{"formula": "Sc3ZrPd12", "sg": "P4/mmm, no. 123", "case": "neutral vacant Sc site (VSc) (site 2 of 2), 32-atom host supercell, chemical potentials taken from the elemental phases", "xc": "DFT-PBEsol", "ΔEf [eV]": 5.27}
{"formula": "V10Ge7", "sg": "P-31m, no. 162", "case": "neutral native Ge interstitial (Ge_i), V-rich limit, 34-atom supercell", "xc": "DFT (LDA)", "remark": "doubtful: it includes the strain energy of another functional's geometry", "ΔEf [eV]": 1.02}
{"formula": "Ra2CaPtO6", "sg": "Fm-3m", "case": "neutral O interstitial, 40-atom cell, from the pure elements", "xc": "DFT (LDA)", "remark": "doubtful: it includes the strain energy of another functional's geometry", "ΔEf [eV]": 2.13}
{"formula": "MgCd5STe5", "sg": "P3m1", "case": "neutral Te vacancy (site 4 of 5), 36-atom cell, from the pure elements", "xc": "BEEF-vdW", "remark": "doubtful: it includes the strain energy of another functional's geometry", "ΔEf [eV]": 1.76}
{"formula": "Ga3N2As", "sg": "P3m1", "case": "neutral As vacancy (site 1 of 2), 36-atom cell, from the pure elements", "xc": "r²SCAN+SOC", "remark": "doubtful: it includes the strain energy of another functional's geometry", "ΔEf [eV]": -1.63}
{"formula": "Bi2WO6", "sg": "P42/mnm", "case": "neutral Bi-on-W antisite, 36-atom cell, from the pure elements", "xc": "DFT-r2SCAN", "ΔEf [eV]": 6.39}
{"formula": "SrPdIn", "sg": "P-6m2, no. 187", "case": "neutral vacant Pd site (VPd), 36-atom host supercell, chemical potentials taken from the elemental phases", "xc": "DFT-HSE06", "remark": "doubtful: it includes the strain energy of another functional's geometry", "ΔEf [eV]": 1.58}
{"formula": "Ti3V2C5", "sg": "C2/m, no. 12", "case": "neutral vanadium-on-Ti antisite defect (site 2 of 2), 30-atom host supercell, chemical potentials taken from the elemental phases", "xc": "DFT-HSE06", "remark": "doubtful: it includes the strain energy of another functional's geometry", "ΔEf [eV]": 1.07}
{"formula": "Mg2HgZn3S6", "sg": "Cm, no. 8", "case": "neutral vacant Zn site (VZn) (site 3 of 3), 36-atom host supercell, chemical potentials taken from the elemental phases", "xc": "DFT-r2SCAN", "ΔEf [eV]": 4.17}
{"formula": "MgHgSe2", "sg": "I-42d, no. 122", "case": "neutral Hg-on-Mg antisite defect (HgMg), 32-atom host supercell, chemical potentials taken from the elemental phases", "xc": "DFT-r2SCAN", "ΔEf [eV]": 2.45}
{"formula": "ZrAuZn2", "sg": "F-43m, no. 216", "case": "neutral H in an interstitial position (H_i), 32-atom host supercell, chemical potentials taken from the elemental phases", "xc": "DFT-PBEsol", "ΔEf [eV]": 0.65}
{"formula": "Ti2Ru3Ga", "sg": "P4/mmm, no. 123", "case": "neutral vacant Ru site (VRu) (next to 8 Ti), 24-atom host supercell, chemical potentials taken from the elemental phases", "xc": "MACE-MPA-0 (machine-learned potential)", "ΔEf [eV]": 2.89}
{"formula": "La2Ni3AuAs4", "sg": "P-4m2", "case": "neutral Ni-on-La antisite, 30-atom cell, from the pure elements", "xc": "DFT-HSE06", "remark": "doubtful: it includes the strain energy of another functional's geometry", "ΔEf [eV]": 5.32}
{"formula": "NaAlP2S6", "sg": "Fdd2, no. 43", "case": "neutral vacant S site (VS) (site 1 of 3), 40-atom host supercell, chemical potentials taken from the elemental phases", "xc": "r²SCAN+D3(BJ)-ATM", "ΔEf [eV]": 1.35}
{"formula": "Ca2Ni3GaGe4", "sg": "P-4m2, no. 115", "case": "neutral vacant Ni site (VNi) (5-fold site), 30-atom host supercell, chemical potentials taken from the elemental phases", "xc": "PET-OMat-S (machine-learned potential)", "ΔEf [eV]": 1.01}
{"formula": "IrAgCu2Al4", "sg": "P3m1", "case": "neutral Ag vacancy, 32-atom cell, from the pure elements", "xc": "DFT-PBEsol", "ΔEf [eV]": 0.49}